Computed values

crystal, functional, remark, reaction energy from total electronic energies [eV], "free energy of reaction, ΔGr, at 200 °C and a partial pressure of 1 bar for each gas [eV]", "free energy of reaction, ΔGr, at 300 °C and a partial pressure of 1 bar for each gas [eV]", "free energy of reaction, ΔGr, at 400 °C and a partial pressure of 1 bar for each gas [eV]"
reaction [CoCl2]2(g) → 2 CoCl2(s), RPBE//rev-vdW-DF2, "this method missed its lab check, putting depositions too far uphill", -0.48, 0.75, 1.00, 1.24